Simulation summary

PBEsol gives RuNb₇Ta in Imm2, no. 44 a density of states N(E) averaged over approximately E_F ± 0.4 eV of 0.970 states/eV per atom and an E_mix (ref. Ta₈Ru and Nb₈Ru, both I4/mmm) of 5.496 meV atom⁻¹.
LAK gives WMo₂La₃N₆ in C2/m, no. 12 a density of states N(E) averaged over approximately E_F ± 0.4 eV of 0.318 states/eV per atom.
r²SCAN+SOC predicts that Ga₁₃C₂ in R3̄m, no. 166 has a density of states N(E) averaged over approximately E_F ± 0.4 eV of 0.287 states/eV per atom.
rVV10 predicts that a phosphorus substitutional on selenium (site 2 of 2) in ZrSe₂ in P6₃/mmc, no. 194 (1 out of 24) has a density of states N(E) averaged over approximately E_F ± 0.4 eV of 0.375 states/eV per atom.